Computed values

As2Se3 in non-crystalline form, reaction As-Se + H2O → As-OH + H-Se of one molecule with one As-Se bond, at one 2.4 Å bond picked as typical, with the attacked As bonded to 3 Se, and the leaving Se to 1 Se and 1 As at an angle of 97° to the bond, before the molecule comes
functional: r2SCAN+rVV10
remark: a learned potential made the glass
net charge on the attacked As by Bader partitioning: 0.50 e
AIM charge on the departing selenium atom: -0.19 e